Simulation summary

clean (110) surface of molybdenum, surface Mo atom (bonded to 10 Mo, and to Cl and Mo of the adsorbate; level with the adsorbate-free surface's top heavy atom; one of 2 alike) beside intact adsorbed MoCl5, areal coverage of 0.89 per square nanometer by RPBE ΔSCF on r²SCAN+rVV10 geometries (remark: its lab check passed, but had no case like this; may be in another magnetic state; at best metastable, as a reacted form is lower) → core-level Mo 3d5/2 binding energy (from the Fermi level, calibrated to one measured line) 227.64 eV, core-level Mo 3d5/2 binding-energy shift (relative to the substrate's own line) -0.26 eV